Computed values

With PBE+D3, we obtain for the (010) surface of Ga5As4Sb (Imm2) (10.2 Å film) an electron affinity χ of 4.21 eV.
Calculations on a freestanding sheet of Al2 Bi2 Cl8 Cu2 S3 (P63/m, No. 176) (1 layer thick) with PBE+D3(BJ) yield an electron affinity χ of 4.82 eV.
In experiments on AlAs (F-43m), the electron affinity is 3.5 eV (approximate value). With GGA-PBE, we obtain for the (110) surface of zinc-blende AlAs (F-43m) (10.0 Å film) an electron affinity χ of 4.51 eV.
Calculations on the (11-20) surface plane of silver aluminium sulfide (P3m1, No. 156) (d_slab = 8.7 Å) with r2SCAN meta-GGA yield an electron affinity χ of 4.14 eV.
With HSE03, we obtain for a (11-20)-oriented film of cadmium sulphide (slab thickness of about 8 Å) an electron affinity χ of 3.90 eV.
With GGA-PBEsol, we obtain for the (110) surface plane of ordered Ga0.5Al0.5N (P4/mmm, No. 123) (d_slab = 18.6 Å) an electron affinity χ of 3.65 eV.
Calculations on the (010) surface plane of ordered Bi2S1.5Te1.5 (Cm, No. 8) (d_slab = 8.4 Å) with GGA-PBEsol yield an electron affinity χ of 4.01 eV.
With r2SCAN+D4, we obtain for the (010) surface of In2GaSb2As (Cm) (4.5 Å film) an electron affinity χ of 3.74 eV.
Calculations on the (10-10) surface plane of ordered Sn0.25Si0.75 (P-3m1, No. 164) (H-capped slab of thickness 7.0 Å) with GGA-PBE yield an electron affinity χ of 3.84 eV.
Calculations on the (111) surface plane of silicon (H-capped slab of thickness 15.7 Å) with DFT-LDA yield an electron affinity χ of 4.04 eV.
With WC, we obtain for the (11-20) surface plane of Al1 Ga1 In1 P3 (P3m1, No. 156) (d_slab = 8.0 Å) an electron affinity χ of 4.13 eV.
Calculations on the (100) surface plane of ordered Hf0.5Zr0.5O2 (P21, No. 4) (d_slab = 15.1 Å) with GGA-PBE yield an electron affinity χ of 3.69 eV.